Computed values

| formula | symmetry | case | functional | remark | result | experiment |
|---|---|---|---|---|---|---|
| rhombohedral FeF3 | R-3c | - | DFT-r2SCAN | not the ground state | highest zone-centre vibration of the computed cell 632.3 cm⁻¹; largest spin moment on one atom 4.220 μB | ordered moment = 4.45 μB (rhombohedral, for Fe, neutron diffraction) |
| orthorhombic SiGe | Fmmm | - | GFN1-xTB (tight binding) | - | volume 24 Å³/atom | - |
| LaPdZn2 | R3m | - | DFT-PBEsol | without LO-TO splitting | top optical phonon 204 cm-1 | - |
| rhombohedral In3GaP3Sb | R3m | -3% uniaxial strain along [1-100] | DFT-PBEsol | without LO-TO splitting | top optical phonon 349 cm-1 | - |
| tetragonal Zr8CoNi3 | P422 | - | PET-OMat-S (machine-learned potential) | - | bulk modulus 108 GPa | - |
| trigonal MgZn2Te3 | P3m1 | - | DFT-r2SCAN | doubtful | lattice thermal conductivity along the c axis at 300 K 9.895 W/(m K) | - |
| rhombohedral NiPtBr6 | R-3 | - | r2SCANh | not the ground state | computed band gap 1.5 eV | - |
| trigonal Cu2AuIn2 | P3m1 | - | DFT (LDA) | - | energy of formation 0.0 eV/atom | - |
| cubic scandium chloride (ScCl3) | Pm-3m | - | HISS | - | computed smallest direct gap 5.383 eV | - |
| tetragonal AgZnGa6 | P4/mmm | - | DFT-r2SCAN | - | energy of formation 0.1 eV/atom | - |
| Y3SnAs4 | Pm-3m | - | DFT-PBEsol | - | volume 24 Å³/atom | - |
| tetragonal MnCoSi4 | P4/mmm | - | MACE-MPA-0 (machine-learned potential) | - | bulk modulus 169 GPa | - |